DFT results

* AgCuPS<sub>4</sub> in #82: LDA calculated band gap 0.00 eV
* TiV3In2C2 in P3m1: SevenNet-0 (machine-learned potential) elastic modulus C<sub>44</sub> 46.07 GPa, Voigt-Reuss-Hill Poisson ratio ν<sub>VRH</sub> 0.349, polycrystalline longitudinal sound velocity 5.486 km/s, aggregate shear-wave velocity V<sub>S</sub> 2.640 km/s, Debye temperature derived from elastic moduli 368.3 K
* BaCa<sub>3</sub>Sn<sub>2</sub>Sb<sub>4</sub> in #5, pressurized to 2 GPa: PBEsol volume per atom 28.9 A^3/atom
* BaNbO<sub>3</sub> in #221, pressurized to 12 GPa: PET-OMat-S (machine-learned potential) Hill-averaged shear modulus G<sub>H</sub> 98.58 GPa, E<sub>Hill</sub> 256.5 GPa, elastic modulus C<sub>11</sub> 399.7 GPa, elastic modulus C<sub>12</sub> 122.3 GPa, elastic modulus C<sub>44</sub> 78.23 GPa, Voigt-Reuss-Hill Poisson ratio ν<sub>VRH</sub> 0.301
* ScRh<sub>4</sub>In<sub>3</sub> in #166: HSE06 elastic modulus C<sub>33</sub> 299.5 GPa, elastic modulus C<sub>44</sub> 66.23 GPa, Voigt-Reuss-Hill Poisson ratio ν<sub>VRH</sub> 0.310, polycrystalline longitudinal sound velocity 5.120 km/s, aggregate shear-wave velocity V<sub>S</sub> 2.687 km/s, Debye temperature derived from elastic moduli 352.8 K
* LiOsAs2O6 in R3: SevenNet-0 (machine-learned potential) (remark: without LO-TO splitting) maximum zone-center phonon frequency (no LO-TO splitting) 674 1/cm
* Hf<sub>3</sub>Cr<sub>2</sub>C<sub>2</sub>N<sub>3</sub> in #160: r2SCAN near-Fermi-level density of states (DOS, window half-width ≈ 0.2 eV) 0.272 states/eV per atom, spin polarisation of the electronic states near the Fermi level 24.29 %, maximum site-projected spin moment 2.753 Bohr magnetons
* PtPd<sub>2</sub>NiGe<sub>4</sub> in #6, uniaxial [001] strain of +4.5%: SOGGA calculated band gap 0.00 eV
* F in Fmmm, at 2 GPa: r²SCAN+D3(BJ) (remark: doubtful) directionally averaged hole effective mass (harmonic mean) 2.512 m_0
* VZnGa<sub>2</sub> in #119, uniaxial [001] strain of +2.4%: r2SCAN near-Fermi-level density of states (DOS, window half-width ≈ 0.2 eV) 0.417 states/eV per atom, average Fermi velocity 4.309 10⁵ m/s, strain energy E<sub>s</sub> 5.303 meV atom⁻¹, uniaxial stress (tension positive) 4.870 GPa
* Rb<sub>2</sub>Al<sub>2</sub>Se<sub>3</sub>S in #1, pressurized to 4 GPa: r2SCAN volume per atom 26.4 A^3/atom
* Rh3GaC in Pm-3m: r2SCAN calculated band gap 0.00 eV
* ZrTiSe<sub>2</sub>S<sub>2</sub> in #10: rev-vdW-DF2 volume per atom 22.0 A^3/atom
* Rb2NaCoH6 in P-3m1: PBEsol density ρ 2.631 g/cm^3, average distance from each atom to its closest neighbor 1.872 Å, unit-cell edge length a 5.883 Å, c-axis lattice parameter 5.452 Å, mean distance d<sub>avg</sub> of the 6 nearest atoms from the Co site 1.555 Å
* Zr3In2Ga in P4/mmm: r2SCAN E<sub>f</sub> -0.49 eV atom⁻¹
* ordered W<sub>0.5</sub>Mo<sub>0.5</sub>O<sub>3</sub>, two-dimensional crystal: r2SCAN (remark: doubtful) IP 9.14 eV
* Co<sub>2</sub>PtAl<sub>4</sub> in #44: r2SCAN E<sub>f</sub> -0.36 eV atom⁻¹
* Ge3Se4 in C2/m, +1.6% biaxial strain in the (010) plane: MS-B86bl near-Fermi-level density of states (DOS, window half-width ≈ 0.2 eV) 0.357 states/eV per atom
* CaCdPH in P63mc: PBEsol E<sub>f</sub> -0.60 eV atom⁻¹
* Pd<sub>3</sub>Cu<sub>2</sub>AgIn<sub>2</sub> in #160, at the lattice parameters of Pd<sub>3</sub>Au<sub>2</sub>AgIn<sub>2</sub>: HISS near-Fermi-level density of states (DOS, window half-width ≈ 0.2 eV) 0.300 states/eV per atom
* CeNiAs<sub>2</sub> in #129: r2SCAN near-Fermi-level density of states (DOS, window half-width ≈ 0.2 eV) 1.037 states/eV per atom, spin polarisation of the electronic states near the Fermi level -54.20 %, maximum site-projected spin moment 0.352 Bohr magnetons
* Hf<sub>2</sub>V<sub>3</sub>Co in #166: r2SCAN volume per atom 15.4 A^3/atom
* Y<sub>2</sub>OS<sub>2</sub> in #14: PBE0 calculated minimum direct energy gap 4.439 eV
* BaAg<sub>2</sub>CuF<sub>8</sub> in #82: PBEsol magnetic moment per atom 0.07 μ_B/atom
* Cr<sub>4</sub>CP<sub>3</sub> in #5, pressurized to 4 GPa: r2SCAN near-Fermi-level density of states (DOS, window half-width ≈ 0.4 eV) 0.601 states/eV per atom
* IrIn<sub>2</sub> in #70, uniaxial [100] strain of -2.25%: r2SCAN unit-cell edge length a 5.239 Å, b-axis lattice constant 9.986 Å, c-axis lattice parameter 18.19 Å, density ρ 11.78 g/cm^3, average distance from each atom to its closest neighbor 2.718 Å, shortest bond length from In to its first coordination sphere 2.703 Å
* YGeTaO<sub>6</sub> in #149, ε<sub>biax</sub> = -3% in the (0001) plane, all other strains zero: HSE06 calculated minimum direct energy gap 5.665 eV, median photon energy hν for optical transitions 11.45 eV
* KLiZn<sub>3</sub>O<sub>4</sub> in #8, ε<sub>biax</sub> = +1.5% in the (001) plane, all other strains zero: PBEsol directionally averaged hole effective mass (harmonic mean) 1.033 m_0, strain energy E<sub>s</sub> 3.055 meV atom⁻¹, avg. in-plane stress (+ = tension) 2.890 GPa
* Na2Ga2GeSn in P-6m2: PBEsol volume per atom 20.7 A^3/atom
* Y<sub>2</sub>BiS in #227: r2SCAN calculated band gap 0.00 eV
* Ta<sub>2</sub>Se<sub>3</sub> in #11, (001)-plane biaxial strain: +3%: PBEsol near-Fermi-level density of states (DOS, window half-width ≈ 0.2 eV) 0.408 states/eV per atom, strain energy E<sub>s</sub> 15.65 meV atom⁻¹, avg. in-plane stress (+ = tension) 4.034 GPa
* Zn<sub>5</sub>Al<sub>2</sub> in #15: r2SCAN mean distance d<sub>avg</sub> of the 12 nearest atoms from the Zn site 2.776 Å